Simulation summary

the reaction MoH2Cp2* → MoH2(Cp)* + (Cp)* on Mo(321) by rev-vdW-DF2 (remark: the saddle has no imaginary mode on a rigid slab; it probably has a faster way to split) => Mo-C bond length in the transition state (breaking bond) 2.85 Å, net Bader charge on the adsorbate in the activated complex -1.43 e, zero-point energy contribution to the forward activation barrier 0.00 eV